Computed values

rhombohedral TiTaCAl(11-20) surface in R3m, #160 (thickness t = 4.6 Å) was studied in DFT (PBE), where its average nearest-neighbor distance ⟨d_NN⟩ equals 2.243 Å, its slab thickness between the outermost nuclei equals 3.067 Å and its min. internuclear distance equals 2.012 Å.

An atomically thin sheet of rhombohedral germanium monoselenide (2 layers thick) was studied in rev-vdW-DF2, where its average nearest-neighbor distance ⟨d_NN⟩ equals 2.565 Å, its vertical height h between the lowest and highest atoms equals 5.916 Å and its average interlayer spacing equals 4.475 Å.

Within DFT (PBE), rhombohedral ordered Ge0.5Sn0.5C(11-20) surface in R3m, #160 (thickness t = 5.1 Å) is found to have an average nearest-neighbor distance ⟨d_NN⟩ of 1.747 Å, a slab thickness between the outermost nuclei of 4.345 Å and a min. internuclear distance of 1.318 Å.

Within DFT (PBEsol), hexagonal RuIr(11-20) surface in P-6m2, #187 (thickness t = 6.8 Å) is found to have an average nearest-neighbor distance ⟨d_NN⟩ of 2.576 Å, a slab thickness between the outermost nuclei of 5.150 Å and a min. internuclear distance of 2.570 Å.

A sheet of Ti2S2TeSe was studied in DFT (PBEsol), where its average nearest-neighbor distance ⟨d_NN⟩ equals 2.470 Å, its vertical height h between the lowest and highest atoms equals 3.435 Å, its average distance from Se to its 3 nearest neighbors equals 2.567 Å and its average distance from Te to its 3 nearest neighbors equals 2.835 Å.

The (1 1 0) facet of GaSb (gallium(III) antimonide) (thickness t = 8.6 Å) was studied in DFT-LDA, where its average nearest-neighbor distance ⟨d_NN⟩ equals 2.608 Å, its slab thickness between the outermost nuclei equals 6.987 Å and its min. internuclear distance equals 2.596 Å.

The (0001) facet of rhombohedral Y2O3 (yttrium(III) oxide) in R-3c, #167 (thickness t = 7.6 Å) was studied in DFT (PBE), where its average nearest-neighbor distance ⟨d_NN⟩ equals 2.164 Å, its slab thickness between the outermost nuclei equals 5.925 Å and its min. internuclear distance equals 2.073 Å.

monoclinic ordered PbS0.25Se0.5Te0.25(1 0 0) surface in C2/m, #12 (thickness t = 21.3 Å) was studied in DFT (PBEsol), where its average nearest-neighbor distance ⟨d_NN⟩ equals 2.900 Å, its slab thickness between the outermost nuclei equals 20.98 Å and its min. internuclear distance equals 2.710 Å.

monoclinic Li2TaSbN4(0 1 0) surface in C2/m, #12 (thickness t = 6.1 Å) was studied in DFT-LDA, where its average nearest-neighbor distance ⟨d_NN⟩ equals 1.990 Å, its slab thickness between the outermost nuclei equals 4.831 Å and its min. internuclear distance equals 1.920 Å.

An atomically thin sheet of monoclinic PtPdSe2S2 in Pc, #7 (2 layers thick) was studied in rev-vdW-DF2, where its average nearest-neighbor distance ⟨d_NN⟩ equals 2.305 Å, its vertical height h between the lowest and highest atoms equals 5.229 Å and its average interlayer spacing equals 3.751 Å.

Within DFT (PBEsol), tetragonal SbSe3(1 0 0) surface in P4/mmm, #123 (thickness t = 8.7 Å) is found to have an average nearest-neighbor distance ⟨d_NN⟩ of 2.660 Å, a slab thickness between the outermost nuclei of 5.924 Å and a min. internuclear distance of 2.580 Å.

Within PBE+D3(BJ), an atomically thin sheet of 4Hb-tantalum(IV) selenide (number of layers: 1) is found to have an average nearest-neighbor distance ⟨d_NN⟩ of 2.600 Å, a vertical height h between the lowest and highest atoms of 3.335 Å and an a-axis lattice constant of 3.456 Å.

Within DFT (PBEsol), an atomically thin sheet of ordered GaTe0.5Se0.5 is found to have an average nearest-neighbor distance ⟨d_NN⟩ of 2.489 Å, a vertical height h between the lowest and highest atoms of 5.122 Å, an a-axis lattice constant of 3.909 Å, a lattice parameter b of 6.728 Å, an average distance from Te to its 3 nearest neighbors of 2.644 Å and an average distance from Se to its 3 nearest neighbors of 2.483 Å.

The (110) surface of chalcopyrite ZnSnP2 in I-42d (4.0 Å film) was studied in DFT (PBEsol), where its average nearest-neighbor distance ⟨d_NN⟩ equals 2.355 Å, its slab thickness between the outermost nuclei equals 2.573 Å and its min. internuclear distance equals 2.302 Å.

Within DFT (PBE), the (010) surface of SiO2 in Cc (8.8 Å film) is found to have an average nearest-neighbor distance ⟨d_NN⟩ of 1.581 Å, a slab thickness between the outermost nuclei of 7.629 Å and a min. internuclear distance of 1.535 Å.

monoclinic AlB3N2P2(0 1 0) surface in Cm, #8 (thickness t = 6.1 Å) was studied in r2SCAN meta-GGA, where its average nearest-neighbor distance ⟨d_NN⟩ equals 1.648 Å, its slab thickness between the outermost nuclei equals 5.448 Å and its min. internuclear distance equals 1.437 Å.